DFT results

α-cristobalite SiO2(101) with 4.9 single silanols per nm², reaction O-H* + HfCp(NMe2)3 → O-Hf(NMe2)3* + CpH (first ligand exchange), 1.63 nm² cell by HSE06-D3(BJ)//r2SCAN+rVV10 (remark: r2SCAN+rVV10 missed its lab check on barriers; a higher saddle may lie on the way) -> activation barrier (from the adsorbed state) 0.95 eV, transition-state energy (relative to the separated reactants) -0.18 eV
Si(110) surface with its remaining dangling bonds terminated by H, reaction SnH4(g) → SnH3* + H* (dissociative adsorption) at two bonded surface atoms (bare Si and bare Si), 1.25 nm² cell by HSE06-D3(BJ)//r2SCAN+rVV10 with a CCSD(T) cluster correction (remark: r2SCAN+rVV10 missed its lab check on barriers) -> activation barrier (from the adsorbed state) 0.14 eV, transition-state energy (relative to the separated reactants) -0.46 eV, reverse barrier 2.31 eV
bare β-Si3N4(0001), reaction InMe3 → InMe2* + Me* (dissociative adsorption), 1.50 nm² cell by r2SCAN+rVV10 (remark: this method missed its lab check on barriers; no saddle was found) -> activation barrier (from the start of the path) 0.00 eV
amorphous HfO2 with 6.7 OH groups per square nanometer and surface-bound MoF5 and F from MoF6 dissociation (one surface oxygen atom abstracted by the molybdenum atom in the relaxed product), reaction MoOF5* + H2 → MoHF5(OH)*, 1.19 nm² cell by optB88-vdW//r2SCAN+rVV10 (remark: not checked against measurements; one patch of a glass that a learned potential made; the precursor's own reaction is doubtful) -> activation barrier (from the adsorbed state) 2.11 eV, transition-state energy (relative to the separated reactants) 2.02 eV, reaction energy (from the separated reactants to the adsorbed products) 1.08 eV
H-covered Si(001)-2×1, with its top three layers of Ge, reaction H* + H* → H2(g) (recombinative desorption) at the two atoms of one dimer (Ge-H and Ge-H), 2.36 nm² cell by HSE06-D3(BJ)//r2SCAN+rVV10 (remark: r2SCAN+rVV10 missed its lab check on barriers; a higher saddle may lie on the way; other bonds change too; the surface rearranged as it relaxed) -> activation barrier 2.27 eV, reverse barrier (from the adsorbed products) 0.96 eV